DFT results

When Ba<sub>2</sub>ZrTiO<sub>6</sub> [P4/mmm] (biaxial ε<sub>∥</sub> = -2.4%, (001) plane) is calculated with rigid-ion Morse (force field), the energy difference ΔE with respect to the unstrained lattice is 18.23 meV/atom and the mean in-plane normal stress in the tension-positive convention is -9.315 GPa.
When alpha-lithium aluminium oxide [R-3m] (+2.4% (0001) biaxial strain, out-of-plane dimension fixed) is calculated with rigid-ion Morse (force field), the energy difference ΔE with respect to the unstrained lattice is 15.31 meV/atom and the mean in-plane normal stress in the tension-positive convention is 12.17 GPa.
We ran SevenNet-l3i5 (machine-learned potential) on HfMoN<sub>2</sub> [P-3m1] (biaxial ε<sub>∥</sub> = +1.6%, (11-20) plane) and found that its energy difference ΔE with respect to the unstrained lattice is 8.759 meV/atom and its mean in-plane normal stress in the tension-positive convention is 7.942 GPa.
We ran PET-OMAD-S (machine-learned potential) on ZnSiN<sub>2</sub> (zinc silicon nitride) [R3m] (biaxial ε<sub>∥</sub> = +0.8%, (0001) plane) and found that its energy difference ΔE with respect to the unstrained lattice is 1.523 meV/atom and its mean in-plane normal stress in the tension-positive convention is 2.966 GPa.
We ran SevenNet-0 (machine-learned potential) on SrHf<sub>7</sub> [Pmm2] (biaxial ε<sub>∥</sub> = +2.25%, (001) plane) (remark: doubtful: it relaxed to a cell whose proportions differ from the given one's by over 8%) and found that its energy difference ΔE with respect to the unstrained lattice is 6.029 meV/atom and its mean in-plane normal stress in the tension-positive convention is 1.795 GPa.
We ran PET-OMat-S (machine-learned potential) on ordered Zr<sub>0.5</sub>Ti<sub>0.5</sub>Pb [Pmma] (+1% [100] uniaxial strain) and found that its energy difference ΔE with respect to the unstrained lattice is 0.197 meV/atom and its applied uniaxial stress (σ > 0 for tension) is 0.268 GPa.
We ran PET-MAD-S 1.6 (machine-learned potential) on Co2Si-type dinickel germanide (biaxial ε<sub>∥</sub> = -0.75%, (001) plane) and found that its energy difference ΔE with respect to the unstrained lattice is 0.799 meV/atom and its mean in-plane normal stress in the tension-positive convention is -1.509 GPa.
We ran MEAM (force field) on MnFe2CoNi8 [Pmm2] (+1.6% biaxial strain in the (010) plane, other dimensions held) and found that its energy difference ΔE with respect to the unstrained lattice is 7.046 meV/atom and its mean in-plane normal stress in the tension-positive convention is 6.021 GPa.